DFT results

We ran PBE+D3(BJ) on LiNbO2 [P3m1] (at 2 gigapascals) and found that its unit-cell parameter a is 2.876 Å, its unit cell dimension c is 21.38 Å, its density is 5.717 g/cm3, its average distance from each atom to its closest neighbor is 2.054 Å, its d_min(O–first shell) is 1.919 Å and its longest O bond length in the first coordination shell is 2.150 Å.
When Li3Ca2Ni [P6_3/mmc] is calculated with DFT-PBE, the unit-cell parameter a is 5.589 Å and the unit cell dimension c is 9.693 Å.
We ran DFT-PBE on Ta2WMoSi8 [Cmm2] (-3% biaxial strain in the (100) plane) and found that its unit-cell parameter a is 4.655 Å, its unit-cell parameter b is 7.785 Å, its unit cell dimension c is 8.927 Å, its density is 8.895 g/cm3, its average distance from each atom to its closest neighbor is 2.566 Å and its d_min(Si–first shell) is 2.551 Å.
We ran DFT-PBE on Sn7Ge3Si2 [P3m1] (under uniaxial strain of -0.8% in the [1-100] direction) and found that its unit-cell parameter a is 4.392 Å, its unit cell dimension c is 21.72 Å, its density is 5.026 g/cm3, its average distance from each atom to its closest neighbor is 2.631 Å, its d_min(Ge–first shell) is 2.500 Å and its longest Ge bond length in the first coordination shell is 2.700 Å.
We ran DFT-PBEsol on HfTiMoN3 [P3m1] (-1.5% (11-20) biaxial strain) and found that its unit-cell parameter a is 3.040 Å, its unit cell dimension c is 7.403 Å, its density is 10.06 g/cm3, its average distance from each atom to its closest neighbor is 2.118 Å, its d_min(Hf–first shell) is 2.162 Å and its longest Hf bond length in the first coordination shell is 2.207 Å.
We ran PBE+D3(BJ) on TaPt3S2Se6 [Pm] (+2% (010) biaxial strain) and found that its unit-cell parameter a is 8.394 Å, its unit-cell parameter b is 3.582 Å, its unit cell dimension c is 8.426 Å, its density is 8.630 g/cm3, its average distance from each atom to its closest neighbor is 2.461 Å and its d_min(Se–first shell) is 2.479 Å.
When ordered ScIn0.5Ga0.5O3 [P-6m2] is calculated with DFT-PBEsol, the unit-cell parameter a is 3.412 Å, the unit cell dimension c is 11.87 Å, the density is 5.140 g/cm3 and the average distance from each atom to its closest neighbor is 2.031 Å.
When La2LuAlO6 [C2/m] is calculated with DFT-r2SCAN, the unit-cell parameter a is 9.717 Å, the unit-cell parameter b is 5.616 Å, the unit cell dimension c is 5.674 Å, the density is 7.493 g/cm3, the average distance from each atom to its closest neighbor is 2.039 Å and the lattice angle β of the conventional cell is 124.5 deg.
Experimentally, BaO2 (tetragonal, I4/mmm) has a density of 5.43 g/cm³. When BaO2 [Cmcm] is calculated with DFT-PBEsol, the unit-cell parameter a is 5.937 Å, the unit cell dimension c is 5.221 Å, the density is 4.554 g/cm3 and the average distance from each atom to its closest neighbor is 1.869 Å.
We ran DFT-PBE on SmW3Ni9 [Imm2] and found that its unit-cell parameter a is 4.712 Å, its unit-cell parameter b is 8.592 Å and its unit cell dimension c is 8.546 Å.
We ran DFT-PBEsol on ZrHfGeN [R3m] (under uniaxial strain of -1.5% in the [0001] direction) and found that its unit-cell parameter a is 3.261 Å, its unit cell dimension c is 19.87 Å, its density is 9.697 g/cm3, its average distance from each atom to its closest neighbor is 2.373 Å, its d_min(N–first shell) is 2.205 Å and its longest N bond length in the first coordination shell is 2.274 Å.
We ran DFT-PBE on spinel ZnIn2O4 [Fd-3m] and found that its unit-cell parameter a is 9.044 Å, its density is 6.448 g/cm3 and its average distance from each atom to its closest neighbor is 2.097 Å.